Compound & Symmetry & Case & Functional & Remark & Result \\
\hline
the gas-phase dissociative ionization e⁻ + Sn(GeH3)Cl3 → SnCl3 + GeH3⁺ + 2 e⁻ & - & - & PBE0-D3(BJ)//ωB97X-D3(BJ) & not checked against measurements & thermochemical onset at 0 K 10.62 eV \\
gas-phase reaction SiH4 + NH3 → SiH3(NH2) + H2 & - & - & transition-state theory on CCSD(T)//PBE0-D3(BJ) & not checked against measurements; the barrier from the reactants' complex may be much higher & log10 of the reaction frequency per molecule (s⁻¹) in 100 Pa of co-reactant at 200 °C -16.6; log10 of the reaction frequency per molecule (s⁻¹) in 100 Pa of co-reactant at 300 °C -13.0; log10 of the reaction frequency per molecule (s⁻¹) in 100 Pa of co-reactant at 400 °C -10.5 \\
gas-phase reaction Zr(N(CH3)2)4 + cyclo[NHSiH2NHSiH2] → Zr(NHSiH2NHSiH2N(CH3)2)(N(CH3)2)3 & - & second reactant: a molecular model of a silazane ring of two Si; surface modeled: silicon nitride & transition-state theory with Eckart tunneling on ωB97M-V//ωB97X-D3(BJ) & not checked against measurements; a structure keeps a stray imaginary mode; overstated, as the saddle lies below the reactants & log10(k$_{∞}$/cm³ molecule⁻¹ s⁻¹) at 100 °C -9.6; log10(k$_{∞}$/cm³ molecule⁻¹ s⁻¹) at 200 °C -9.8; log10(k$_{∞}$/cm³ molecule⁻¹ s⁻¹) at 300 °C -10.7; log10(k$_{∞}$/cm³ molecule⁻¹ s⁻¹) at 400 °C -11.5 \\
Hf & P6$_{3}$/mmc, hexagonal & Ru diffusion by exchange with a vacancy, on Hf's site, paired with a vacancy of Hf & r²SCAN & this method missed its lab check on differences between solutes & diffusion activation energy at the equilibrium vacancy concentration 3.21 eV; activation energy for diffusion with a frozen-in vacancy concentration 0.69 eV \\
amorphous CaMgSi2O6 & - & reaction Mg-O + H2O → Mg-OH + H-O of one molecule with one Mg-O bond, at one 1.91 Å bond picked as typical, with the attacked Mg bonded to 4 O, and the leaving O to 1 Si, 1 Mg and 1 Ca at angles of 98° and 142° to the bond & r²SCAN+rVV10 & a learned potential made the glass; other bonds change too; the attacked bond doesn't fully break & ZPE of the transition state minus that of the free gas and the empty glass 0.09 eV; ZPE correction to the reaction energy (from the gas-phase molecule and pristine glass) 0.11 eV \\
α-cristobalite SiO$_{2}$(101) with a surface Si–CH$_{3}$ density of 4.9 nm⁻² & - & surface C atom (bonded to 3 H, and to W of the adsorbate; 1.2 Å above the adsorbate-free surface's top heavy atom) beside reacted WF6 (split into CH3F5W (with CH3 from the slab, with no bond to the surface) and F (on Si)), coverage 0.61 per nm² & HSE06 ΔSCF on r²SCAN+rVV10 geometries & its lab check passed, but had no case like this; other products may be lower & BE(C 1s) relative to E$_{vac}$ of the surface prior to adsorption (single-line experimental calibration) 289.66 eV \\
H-transfer step from adsorbed CH$_{2}$NC(CH$_{3}$)NC to the Ru(0001) surface, CH$_{2}$NC(CH$_{3}$)NC* → CHNC(CH$_{3}$)NC* + H* & - & - & harmonic transition-state theory on optB88-vdW//rev-vdW-DF2 & the same calculation in rev-vdW-DF2 missed its lab check on barriers & log10 of the forward rate constant in s⁻¹ at 200 °C 10.5; log10 of the forward rate constant in s⁻¹ at 300 °C 10.9; log10 of the forward rate constant in s⁻¹ at 400 °C 11.3; log10 of the reverse reaction rate per site in s⁻¹ at unit coverages and 300 °C 7.6 \\
gas-phase dissociative electron attachment e⁻ + TiMeF → TiMe + F⁻ & - & - & PBE0-D3(BJ)//ωB97X-D3(BJ) & not checked against measurements & thermochemical onset at 0 K 3.01 eV \\
gas-phase reaction ZnMeI → ZnI + Me & - & - & CCSD(T)//PBE0-D3(BJ) & the same calculation in ωB97M-V missed its lab check & bond dissociation energy at 298 K (as an enthalpy) 313.5 kJ mol⁻¹ \\
AlH$_{3}$F/IrAl(110) with mixed Al/Ir termination & - & - & r²SCAN+rVV10//rev-vdW-DF2 & the same calculation in rev-vdW-DF2 missed its lab check & E$_{f}$ [reference phases: Al(s), HF(g), H$_{2}$(g)] -4.68 eV \\
Ca-substituted perovskite SrTiO$_{3}$ (4 Ca on Sr sites per 8 formula units) & - & one quasi-random cell, (110) film clamped to the lattice of SrRuO3, space group P1 & GGA-PBEsol & not checked against measurements; the perovskite cell's tilts and polarity may come from its cation order; functionals give different space groups; for one orientation of the dopants & ΔE$_{strain}$ relative to the unstrained structure 17.9 meV per formula unit \\
gaseous GaH3(py) & - & py: pyridine & PBE0-D3(BJ) & - & d(Ga-H), centre to ligand 1.569 Å; d(Ga-N), centre to ligand 2.117 Å; intrinsic atomic orbital charge on the central Ga 0.28 e; central-atom Ga charge from Bader charge analysis 1.21 e \\
CH$_{3}$NH$_{2}$* → CH$_{3}$NH* + H* on the Si/Ti-terminated C54-TiSi$_{2}$(131) surface (lattice parameters a < b < c) & - & - & optB88-vdW//rev-vdW-DF2 & not checked against measurements & reaction energy with each species adsorbed separately 0.10 eV \\
reaction of water with GeH(GeH$_{3}$)$_{2}$-H (a cluster model for germanium) that breaks the Ge-H bond in aqueous solution & - & 2 further explicit waters, in pure water, direct path with no adduct & ωB97M-V/C-PCM//B3LYP-D4 & this method missed its lab check; the change with temperature is unreliable; ωB97M-V's barriers for Ge and SiGe are far above those from measured etch rates & per-bond log10 TST rate (rate in s⁻¹) in water alone at T = 80 °C -27.3; per-bond log10 TST rate (rate in s⁻¹) in water alone at T = 160 °C -21.4 \\
the transition state of the gas-phase protolysis WCl5 + CH3OH → W(CH3O)Cl4 + HCl & - & doublet path & ωB97X-D3(BJ) & - & breaking tungsten–chlorine bond distance 2.61 Å; Mayer bond order for the W-Cl bond being cleaved 0.49; breaking hydrogen–oxygen bond distance 1.35 Å; Mayer bond order for the H-O bond being cleaved 0.27; forming W–O bond length 1.96 Å; Mayer bond order of the forming W-O bond 0.83 \\
gas-phase reaction Ga(PH$_{3}$)⁺ → Ga + PH$_{3}$⁺ & - & - & ωB97M-V//ωB97X-D3(BJ) & not checked against measurements & energy change on dissociation at 0 K 4.69 eV \\
Si(001)-(2×1):Cl surface with SB steps of the rebonded type, bare only at the reaction site & - & reaction Cl* + H* → HCl(g) (recombinative desorption) at two neighbouring rebonded atoms at a step's foot (Si-Cl and Si-H), 4.73 nm² cell & HSE06-D3(BJ)//r²SCAN+rVV10 with a ωB97M-V cluster correction & not checked against measurements & reaction energy, final state = products on the surface before desorption 2.92 eV \\
free-standing (001)-cut slab of Pbca TiO$_{2}$ (brookite) containing 4 layers of metal atoms & - & indexed on a 9.2 × 5.4 × 5.1 Å cell, bare & one-shot HSE06 on r²SCAN+rVV10 orbitals and geometries & not checked against measurements & surface energy per unit area (mean of both faces) 1.05 J/m^2 \\
the gas-phase reaction VCl4 + H2O → VCl3(OH) + HCl & - & - & transition-state theory on ωB97M(2)//PBE0-D3(BJ) & not checked against measurements; the barrier from the reactants' complex may be much higher & log10 of the reaction frequency per molecule (s⁻¹) in 100 Pa of co-reactant at 200 °C -2.3; log10 of the reaction frequency per molecule (s⁻¹) in 100 Pa of co-reactant at 300 °C -1.4; log10 of the reaction frequency per molecule (s⁻¹) in 100 Pa of co-reactant at 400 °C -0.7 \\
P at the Σ9 (114)[1-10] symmetric tilt grain boundary in bcc Mo & - & substituting for Mo, 4.75 solute atoms per nm² & LAK + Landauer transport & the same calculation in r2SCAN missed its lab check on pure metals' clean boundaries; may not be converged & solute-induced increase in specific grain boundary resistance 0.373 fΩ m²; RA 1.33 fΩ m²; mean electron reflection probability 61.2 %; G/A (Landauer) 0.4595 ×10¹⁵ S/m² \\
the gas-phase reaction NCl2 → NCl + Cl & - & - & a collision-limit estimate on PBE0-D3(BJ) & not checked against measurements & upper limit of log10 k∞ (k∞ in s⁻¹) at 200 °C -5.6; upper limit of log10 k∞ (k∞ in s⁻¹) at 300 °C -1.8; upper limit of log10 k∞ (k∞ in s⁻¹) at 400 °C 0.8 \\
hydrogen-passivated silicon (001) 2×1 surface with one C neighbour in the top layer, at the nearest equivalent site not bonded to the reaction site & - & reaction H* + H* → H2(g) (recombinative desorption) at neighbouring atoms of two dimers in one row (Si-H and Si-H), 2.36 nm² cell & HSE06-D3(BJ)//r²SCAN+rVV10 & r2SCAN+rVV10 missed its lab check on barriers & forward activation energy 2.33 eV; reverse reaction barrier relative to the adsorbed product state 0.11 eV; energetic span of the reaction path, desorption included (largest rise from any state to a later one) 2.33 eV \\
the gas-phase protolysis WH2Cp2 + HCl → WH2CpCl + CpH & - & - & transition-state theory with Eckart tunneling on PW6B95-D3(BJ)//ωB97X-D3(BJ) & the same calculation in ωB97M-V missed its lab check on rates; a far lower saddle may exist & log10(k$_{∞}$/cm³ molecule⁻¹ s⁻¹) at 100 °C -27.8; log10(k$_{∞}$/cm³ molecule⁻¹ s⁻¹) at 200 °C -24.7; log10(k$_{∞}$/cm³ molecule⁻¹ s⁻¹) at 300 °C -22.7; log10(k$_{∞}$/cm³ molecule⁻¹ s⁻¹) at 400 °C -21.2 \\
Ni2Si & Pnma & interstitial F, most stable site, F next to 1 Si and 3 Ni, F taken from F2 gas & r²SCAN & not checked against measurements & heat of solution without zero-point correction 1.06 eV; dissolution energy including zero-point vibrational energy 1.08 eV \\